Calculated properties

Calculations on pentlandite Co9S8 ((001)-plane biaxial strain: +2%) with WC yield a mean density of states in a window of roughly ±0.4 eV centred on EF of 0.458 states/eV per atom. With WC, we obtain for Zr3TiN4 (space group P4/mmm) a mean density of states in a window of roughly ±0.4 eV centred on EF of 0.383 states/eV per atom. With PBE+D4+U, we obtain for Cu4Ga2O7 (space group P6_3/mmc) a mean density of states in a window of roughly ±0.4 eV centred on EF of 0.435 states/eV per atom, a spin polarization near the Fermi level of -80.61 % and a maximum local spin moment of 0.556 Bohr magnetons. With PBEsol, we obtain for NaGaTe2 (space group I4/mcm) (fixed AgGaTe2 cell) (remark: doubtful) a mean density of states in a window of roughly ±0.4 eV centred on EF of 0.287 states/eV per atom. With PBEsol, we obtain for CaLa2NbO6 (space group P2_1/c) (fixed CaLa2TiO6 cell) (remark: doubtful) a mean density of states in a window of roughly ±0.4 eV centred on EF of 0.376 states/eV per atom. Calculations on Pt2SSe3 (space group Pm) (Pm ordered phase, 42% dissimilar pairs) with rev-vdW-DF2 yield a mean density of states in a window of roughly ±0.4 eV centred on EF of 0.284 states/eV per atom and a total-energy difference E − E(ordered P2/m) of -0.107 meV atom⁻¹. With WC, we obtain for TeSe3 (space group Cmmm) a mean density of states in a window of roughly ±0.4 eV centred on EF of 0.567 states/eV per atom. Calculations on ZrFeH2 (space group Cmmm) (on the lattice of TiFeH2) with PBE yield a mean density of states in a window of roughly ±0.4 eV centred on EF of 0.502 states/eV per atom and a maximum local spin moment of 0.875 Bohr magnetons. With PBEsol, we obtain for TaSiC2 (space group P3m1) a mean density of states in a window of roughly ±0.4 eV centred on EF of 0.306 states/eV per atom. With PBEsol, we obtain for HfSiCSn (space group P3m1) a mean density of states in a window of roughly ±0.4 eV centred on EF of 0.548 states/eV per atom. With PBEsol, we obtain for NiCo2AgAl2 (space group P-4m2) (on the lattice of NiCo2CuAl2) a mean density of states in a window of roughly ±0.4 eV centred on EF of 1.129 states/eV per atom, a spin polarization near the Fermi level of -62.06 % and a maximum local spin moment of 1.582 Bohr magnetons. With PBE, we obtain for CrFeNi2P2 (space group P-62m) ((0001)-plane biaxial strain: +1.5%) a mean density of states in a window of roughly ±0.4 eV centred on EF of 0.769 states/eV per atom, a spin polarization near the Fermi level of -20.37 %, a maximum local spin moment of 2.125 Bohr magnetons, an E_strained − E_unstrained of 4.305 meV atom⁻¹ and a mean in-plane stress σ∥ (positive = tensile) of 3.432 GPa. With RPBE, we obtain for NaSbSTe (space group Pmm2) (at a pressure of 2 GPa) (remark: doubtful) a mean density of states in a window of roughly ±0.4 eV centred on EF of 0.212 states/eV per atom. Calculations on Zr3O (space group R32) (shear strain of +0.75% between the [0001] and [1-100] directions) with PBEsol yield a mean density of states in a window of roughly ±0.4 eV centred on EF of 0.637 states/eV per atom, an E_strained − E_unstrained of 0.240 meV atom⁻¹ and a stress in shear of 0.570 GPa. Calculations on V3AlC2 (space group P6_3/mmc) (fixed Mo3AlC2 cell) with PBEsol yield a mean density of states in a window of roughly ±0.4 eV centred on EF of 0.705 states/eV per atom. Calculations on bcc Sb with PBEsol (remark: doubtful) yield a mean density of states in a window of roughly ±0.4 eV centred on EF of 0.604 states/eV per atom and a relative energy vs. the Pm-3m polymorph of 127.4 meV atom⁻¹.